| Crystal | Space group | Functional | Result |
|---|---|---|---|
| Rh2Pt6Zn | C2/m | r2SCAN meta-GGA | worst-axis resistivity scaling figure of merit ρ_0 × λ 12.8 ×10⁻¹⁶ Ω m²; degree of transport spin polarisation 14 % |
| Pd3IrTe8 | C2/m | r2SCAN+rVV10 | worst-axis resistivity scaling figure of merit ρ_0 × λ 36.3 ×10⁻¹⁶ Ω m² |
| MgPt6Sb | P4/mmm | r2SCAN meta-GGA | worst-axis resistivity scaling figure of merit ρ_0 × λ 19.0 ×10⁻¹⁶ Ω m² |
| Y3In3TiSe8 | R-3m | r2SCAN+rVV10 | worst-axis resistivity scaling figure of merit ρ_0 × λ 439 ×10⁻¹⁶ Ω m² |
| VWMo6 | P4/mmm | r2SCAN meta-GGA | worst-axis resistivity scaling figure of merit ρ_0 × λ 8.92 ×10⁻¹⁶ Ω m² |
| Zr2Rh2Zn | Immm | r2SCAN meta-GGA | worst-axis resistivity scaling figure of merit ρ_0 × λ 15.7 ×10⁻¹⁶ Ω m² |
| Sr2AgZn3Ge4 | P-4m2 | r2SCAN meta-GGA | worst-axis resistivity scaling figure of merit ρ_0 × λ 32.0 ×10⁻¹⁶ Ω m² |
| Sr3In2Sn | Cmmm | r2SCAN meta-GGA | worst-axis resistivity scaling figure of merit ρ_0 × λ 58.8 ×10⁻¹⁶ Ω m² |